At the DFT (r2SCAN) level, O interstitial near the amorphous Al2O3/amorphous InGa3Zn2O8 interface (1.2 Å into the amorphous Al2O3 from interface 2, bonded to 1 Ga + 1 O + 1 Zn at charge +2, bonded to 2 Al + 1 Zn at charge -2) (remark: one site in one model; one charge is only metastable; the glass itself may hold the carrier; not converged with the cell's size; its depth differs with its charge; the same calculation in HSE06 missed its lab check) shows an Et − Ev (+1/0), a-InGa3Zn2O8 of -0.35 eV. At the ωB97M-V//ωB97X-D3(BJ) level, gaseous In(CF3)3 (name: tris(trifluoromethyl)indium) shows a F 2p character of the vertically ionized orbital of 40 %, a C 2p character of the vertically ionized orbital of 27 %, an In 5p character of the vertically ionized orbital of 15 %, a C 2s character of the vertically ionized orbital of 12 %, a weight of the vertical-ionisation hole orbital outside the span of the occupied free-atom shells of 5 % and a r.m.s. radius of the orbital that loses an electron on vertical ionisation of 2.2 Å. At the transition-state theory on r²SCAN+rVV10 level, the reaction C2H3O2* + H2 → AcOH + H* at a full inhibitor layer of acetic acid (bound by AcOH + OH* → C2H3O2* + H2O; 5.4 per nm²) on a-Al2O3 slab with 7.2 surface OH per nm² (1.11 nm² surface unit cell, gas-phase pressure of 10 Pa) (remark: this method missed its lab check on layers' densities and losses; one patch of a glass that a learned potential made; the reference surface relaxed to a lower form; the slab has a lower form) shows an Arrhenius activation energy referenced to the adsorbed state at 250 °C of 1.33 eV, a log10 of the first-order pre-exponential factor for reaction of the adsorbed species in s⁻¹ at 250 °C of 10.3, a log10 of the rate constant from the adsorbed state in s⁻¹ at 250 °C of -2.6, an Ea for desorption of the gaseous product (Arrhenius, 250 °C) of 0.63 eV, a lg(A/s⁻¹), desorption of the gaseous product, T = 250 °C of 18.1 and a decadic logarithm of the rate constant for release of the gaseous product from the surface in s⁻¹ at 250 °C of 12.1. At the DFT (r2SCAN) level, V_O-Mg_Hf in HZO (Pc) (polar orthorhombic, layer-by-layer Hf/Zr ordering on (001), defect charge 0, O site (nearest neighbors: 2 Hf at 2.04–2.13 Å, 1 Zr at 2.17 Å)) (remark: such values missed their lab check) shows an O 1s binding energy shift relative to defect-free bulk in the initial-state approximation (single atom 3.1 Å from the defect centre) of 0.15 eV, an oxygen 1s initial-state core-level shift (CLS) in binding energy with respect to the pristine crystal, for the one atom with the lower value among 2 inequivalent types 3.2 Å from the center of the defect of -0.35 eV, an initial-state chemical shift of the oxygen 1s binding energy, referenced to the perfect lattice, for the atom with the higher value of 2 distinct kinds lying 3.2 Å from the centre of the defect of 0.01 eV, an oxygen 1s initial-state core-level shift (CLS) in binding energy with respect to the pristine crystal, for the one atom with the lower value among 2 inequivalent types 3.4 Å from the center of the defect of 0.09 eV, an initial-state chemical shift of the oxygen 1s binding energy, referenced to the perfect lattice, for the atom with the higher value of 2 distinct kinds lying 3.4 Å from the centre of the defect of 0.40 eV and an O 1s binding energy shift relative to defect-free bulk in the initial-state approximation (single atom 3.6 Å from the defect centre) of 0.01 eV. At the r²SCAN-D4/SMD//B3LYP-D4 level, the aqueous cleavage of the Si-Si bond of SiH-Si across the dimer of a nine-atom cage cut from Si(100) and capped with H (a cluster model of silicon) by HF (with 3 extra water molecules treated explicitly, 1 mol L⁻¹ etchant, direct pathway involving no adduct) (remark: this method missed its lab check; the change with temperature is unreliable; rough, as its top isn't a saddle) shows a log10 of the pseudo-first-order Eyring rate constant per bond in s⁻¹ at 80 °C and 1 mol/L etchant of -2.7. According to optB88-vdW//rev-vdW-DF2, the reaction HF* → F* + H* on Si-terminated tetragonal MoSi2(112) precovered with 14.5 F per nm² (cell cross-section 1.24 nm^2) (remark: the same calculation in rev-vdW-DF2 missed its lab check on clean surfaces' barriers; the layer has a lower arrangement that the search missed; the surface itself rearranges; the layer rearranges into a higher form than its reference, and a lower one may exist; may include a further rebuilding of the surface) has a transition-state energy relative to the gas-phase reactant of 0.65 eV and an ETS(covered) − ETS(clean), both relative to the gas phase of 0.55 eV. At the one-shot HSE06 on r²SCAN+rVV10 orbitals and geometries level, the 5-cation-layer free-standing (110) slab of NaCl-type GaN (Fm-3m) (pristine surface) (remark: not checked against measurements; unsure, as the film's gap is nearly or fully closed in r2SCAN+rVV10; it may have no barrier to the lower form; only metastable) shows a γ_surf (mean of both faces) of 2.2 J/m^2 and an energy above the bulk wurtzite phase (P63mc) of 1672.0 meV per cation. According to LAK on r²SCAN geometries, an O atom (bonded to 1 In, 1 Ga and 1 Zn; 3.21 Å from the defect) at an O vacancy holding one H (charge -1; as H on metal; the missing O was bonded to 2 Ga and 1 Zn; nearest metals Ga at 1.8 Å, Zn at 1.9 Å, Ga at 2.7 Å, Ga at 3.1 Å and Ga at 3.4 Å) in amorphous In-Ga-Zn-O (In:Ga:Zn = 1:1:4) (remark: such values missed their lab check; a learned potential made the glass; it may ionize in a larger cell; metals trap two of the electrons, and in HSE06 such forms are almost never as stable as charge +1) has an oxygen-17 quadrupolar coupling C_Q of 4.99 MHz. At the DFT (PBEsol) level, Al0.83Sc0.17N (wurtzite), In content 12.5% of cation sites (unstressed, one Al34Sc8In6N48 SQS, uniform polarity inversion across the flat-layer hexagonal state) (remark: the same calculation in r2SCAN+rVV10 missed its lab check; real films switch at far lower fields) shows an Ec,int from the path's maximum slope, forward direction of 19.9 MV/cm and an intrinsic coercive field from the maximum slope of the switching path, backward of 20.3 MV/cm. At the ωB97X-D3(BJ) level, a reaction intermediate of TiCl4 + Al(CH3)3 → Ti(CH3)Cl3 + Al(CH3)2Cl (ligand exchange, gas phase) (spin singlet, original and newly formed bonds coexisting) shows an Al-Cl bond distance (bond that forms during the reaction) of 2.20 Å and an Al-Cl MBO (bond formed on reaction) of 0.77. According to ωB97M-V//ωB97X-D3(BJ), gaseous CrF4⁻ (anion of: chromium tetrafluoride) has a 2S+1 (ground state) of 4. At the r²SCAN+rVV10 level, the reaction N-H* + Hf(MeCp)2Me(OMe) → N-Hf(MeCp)2Me* + MeOH (with that N pulled off the surface, so that the unit has no bond to the surface; Hf(MeCp)2Me(OMe) = methoxo(methyl)bis(methylcyclopentadienyl)hafnium) on AlN(0001) fully covered by NH2 and NH3 in a 3:1 ratio, one per top Al site (simulation cell cross-section 1.00 nm²) (remark: not checked against measurements; a product has no bond to the surface, and might desorb; the polar slab has an unscreened field) shows an E(adsorbed products) − E(separated reactants) of 1.23 eV, a reaction energy including product desorption, relative to the separated reactants of 1.76 eV and an E_des of the gaseous product of 0.53 eV. At the PW6B95-D3(BJ)//ωB97X-D3(BJ) level, gas-phase CH3OH activation by W(CO)5 through oxidative addition to yield WH(CH3O)(CO)5 (remark: the same calculation in ωB97M-V missed its lab check on transition metals' reaction enthalpies) shows a reaction enthalpy ΔHr (298 K) of 10.1 kJ/mol. According to DFT (PBEsol), Co substituting for Ir at the Σ3 (112)[1-10] symmetric tilt grain boundary in IrAl with the CsCl structure (area per solute atom of 0.88 nm²) (remark: not checked against measurements) has an impurity segregation energy at the most favourable site with respect to a substitutional lattice site in bulk IrAl (negative = exothermic) of 0.01 eV. At the rev-vdW-DF2//r²SCAN+rVV10 level, the reaction HfI4 → HfI3* + I* at a full inhibitor layer of aniline (bound by aniline → C6H6N* + ½ H2; 1.9 per nm²) on clean (0001) facet of Ru (simulation cell cross-section 1.57 nm²) (remark: not checked against measurements; an unconfirmed saddle; the inhibitors move aside, over an unknown barrier) shows a saddle-point energy relative to the isolated reactants of -3.59 eV and an ETS(inhibited) − ETS(uninhibited), each at its best site of 1.34 eV. According to harmonic transition-state theory on optB88-vdW//rev-vdW-DF2, the NH3* + O* → NH2* + OH* step on the (110) surface of Mo (remark: the same calculation in rev-vdW-DF2 missed its lab check on barriers; the barrier may be too low, as DFT didn't follow the whole path) has a log10 kb (s⁻¹ per site, unit coverages) at 300 °C of 7.9.